Calculated properties

| Crystal | Case | Theory | Remark | Result |
|---|---|---|---|---|
| the gas-phase dissociative ionization e⁻ + Sb(NMe2)3 → Sb(NMe2)2⁺ + NMe2 + 2 e⁻ | - | r2SCAN-D4//ωB97X-D3(BJ) | not checked against measurements | 0 K thermochemical limit for the reaction 8.02 eV |
| dissociation of adsorbed Al(N(CH₃)₂)Cl into Al(N(CH₃)₂)* and Cl* on Al-terminated γ-TiAl(110) | - | RPBE//rev-vdW-DF2 | the top lies below the separated reactants or products | reaction barrier measured from the adsorbed reactant 0.82 eV |
| La,Y-codoped m-HfO₂ (P21/c), 6.25% La and 6.25% Y per cation site, compensating V_O on 3.12% of O sites | fully relaxed, single Hf₂₈La₂Y₂O₆₂ SQS | LDA | - | average low-frequency dielectric constant at constant strain 18.4; lowest principal static dielectric constant at constant strain 15.8; intermediate principal value of the clamped static dielectric tensor 19.3; largest principal static dielectric constant at fixed strain 20.3 |
| HNEtMe adsorbed on β-Si3N4(0001) with 6.0 NH2 and 6.0 NH per nm² | molecularly adsorbed at 0.67 per nm² | r2SCAN+rVV10 | - | surface preparation energy (distortion to the adsorption geometry) 0.12 eV; molecular deformation energy on adsorption 0.01 eV; interaction energy of the deformed adsorbate and surface -0.57 eV; nonlocal vdW term of the adsorption energy -0.21 eV |